r²SCAN predicts that Ti5Ru3 [P4/mmm] has a Ti 3d PDOS per atom integrated over occupied states of 2.9, a mean energy of the filled titanium 3d states measured from the Fermi level of -1.74 eV, a Ru 4d PDOS per atom integrated over occupied states of 7.4 and a mean energy of the filled ruthenium 4d states measured from the Fermi level of -2.76 eV.

r²SCAN+rVV10 gives Tl<sub>3</sub>LaAc<sub>2</sub>Te<sub>6</sub> (thallium lanthanum actinium telluride) [C2/m, monoclinic] a Tl 6s PDOS per atom integrated over occupied states of 1.9, an occupied Tl 6s band centre relative to the VBM of -4.77 eV, a Tl 6p PDOS per atom integrated over occupied states of 1.0, a La 5d PDOS per atom integrated over occupied states of 1.8, a La 4f PDOS per atom integrated over occupied states of 0.2 and an occupied La 4f band centre relative to the VBM of -1.37 eV.

r²SCAN gives Cr2Pd9Bi [P4/mmm] a Cr 3d PDOS per atom integrated over occupied states of 4.8, a mean energy of the filled chromium 3d states measured from the Fermi level of -1.79 eV, a Pd 4d PDOS per atom integrated over occupied states of 9.3, a mean energy of the filled palladium 4d states measured from the Fermi level of -2.76 eV, a Bi 6s PDOS per atom integrated over occupied states of 1.7 and a mean energy of the filled bismuth 6s states measured from the Fermi level of -11.35 eV.

r²SCAN+rVV10 predicts that FeTc<sub>2</sub>O<sub>8</sub> (iron technetium oxide) [C2/m, monoclinic] has a Fe 3d PDOS per atom integrated over occupied states of 5.9, a mean energy of the filled iron 3d states measured from the Fermi level of -4.41 eV, a Tc 4d PDOS per atom integrated over occupied states of 4.3, a mean energy of the filled technetium 4d states measured from the Fermi level of -7.10 eV, an O 2p PDOS per atom integrated over occupied states of 4.7 and a mean energy of the filled oxygen 2p states measured from the Fermi level of -4.99 eV.

r²SCAN+rVV10 gives CdCs<sub>3</sub>Ge<sub>2</sub>Br<sub>9</sub> [P-3m1, trigonal] a Cs 5p PDOS per atom integrated over occupied states of 6.0, an occupied Cs 5p band centre relative to the VBM of -7.59 eV, a Cd 4d PDOS per atom integrated over occupied states of 10, an occupied Cd 4d band centre relative to the VBM of -8.25 eV, a Ge 4s PDOS per atom integrated over occupied states of 1.9 and an occupied Ge 4s band centre relative to the VBM of -6.50 eV.

r²SCAN+rVV10 gives Ba<sub>2</sub>PdCuSb<sub>2</sub> (barium palladium copper antimonide) [P-6m2, hexagonal] a Sb 5s PDOS per atom integrated over occupied states of 1.7, a mean energy of the filled antimony 5s states measured from the Fermi level of -9.00 eV, a Sb 5p PDOS per atom integrated over occupied states of 4.4 and a mean energy of the filled antimony 5p states measured from the Fermi level of -2.06 eV.

r²SCAN+rVV10 predicts that C<sub>20</sub>H<sub>13</sub>F<sub>3</sub>N<sub>2</sub>O<sub>2</sub> [P-1, triclinic] has a N 2p PDOS per atom integrated over occupied states of 2.7, an occupied N 2p band centre relative to the VBM of -4.96 eV, a F 2p PDOS per atom integrated over occupied states of 5.1 and an occupied F 2p band centre relative to the VBM of -6.36 eV.

r²SCAN predicts that intermetallic Mg<sub>5</sub>Ag<sub>3</sub> [I4/mmm, tetragonal] has an Ag 4d PDOS per atom integrated over occupied states of 9.9 and a mean energy of the filled silver 4d states measured from the Fermi level of -5.39 eV.